First-principles data

elementary step SiF(ads) + H(ads) → HF(ads) + Si(ads) on Mo(110) by optB88-vdW//rev-vdW-DF2 (remark: the same calculation in rev-vdW-DF2 missed its lab check) => activation barrier from reactants adsorbed at infinite separation 2.60 eV
the reaction Si2H6* + Br* → SiH3SiH2* + HBr* on Si-terminated C49-TiSi2(021) (axes a < c < b) by RPBE//rev-vdW-DF2 (remark: probably too high; only an estimate, as no saddle converged) => activation barrier from reactants adsorbed at infinite separation 0.57 eV
the reaction TiNI2* + H* → TiNI* + HI* on N/Ti-terminated TiN(100) by RPBE//rev-vdW-DF2 (remark: only an estimate, as no saddle converged) => activation barrier from reactants adsorbed at infinite separation 2.18 eV
Ru(C2H5)Cl3* + H* -> RuCl3* + C2H6* on Ru (0001) by optB88-vdW//rev-vdW-DF2 (remark: the same calculation in rev-vdW-DF2 missed its lab check; only an estimate, as no saddle converged; further bonds break past the saddle) => activation barrier from reactants adsorbed at infinite separation 0.81 eV
elementary step Rh(PF$_{3}$)$_{2}$* + AlH$_{3}$Cl* → RhH(PF$_{3}$)$_{2}$* + AlH$_{2}$Cl* on Al/Rh-terminated RhAl(110) by optB88-vdW//rev-vdW-DF2 (remark: the same calculation in rev-vdW-DF2 missed its lab check; only an estimate, as no saddle converged) => activation barrier from reactants adsorbed at infinite separation 1.80 eV
the reaction CH3OH* + Cl* → CH3O* + HCl* on Ni(111) by rev-vdW-DF2 (remark: this method missed its lab check) => activation barrier from reactants adsorbed at infinite separation 1.27 eV
the reaction Rh(MeCp)(chd)* + O* → Rh(MeCp)* + cyclo[CH(O)CHCH2CH2CHCH]* on Rh(211), chd: 1,3-cyclohexadiene by optB88-vdW//rev-vdW-DF2 (remark: the same calculation in rev-vdW-DF2 missed its lab check; the barrier may be too low, as DFT didn't follow the whole path; a lower minimum lies just before the saddle; DFT didn't follow the whole path) => activation barrier from reactants adsorbed at infinite separation 1.51 eV
MoBr* + H* → Mo* + HBr* on the silicon-terminated (110) surface of Mo$_{5}$Si$_{3}$ by RPBE//rev-vdW-DF2 (remark: the saddle is mainly another motion than the bond's breaking; the top lies below the separated reactants or products) => activation barrier from reactants adsorbed at infinite separation 2.20 eV